DFT results

Compound	Case	Functional	Remark	Segregation energy from an interstitial site in bulk Ir (negative if bound) (most stable site) [eV]
C-doped Σ3 (111)[1-10] symmetric tilt grain boundary of fcc Ir	solute coverage of one atom per 0.77 nm²	RPBE	the same calculation in r2SCAN missed its lab check	0.01